DFT results

crystal	symmetry	theory	result
Yb6IrO12	R-3	r²SCAN	μ0M 0.43 T
Ba5InGe2	I4/mcm	r²SCAN	μ0M 0.029 T; degree of spin polarisation at the Fermi energy -63 %
Cr23C6	Fm-3m	r²SCAN	μ0M 0.064 T; degree of spin polarisation at the Fermi energy 7 %
Ni8Zn	I4/mmm	r²SCAN	μ0M 0.57 T; degree of spin polarisation at the Fermi energy -71 %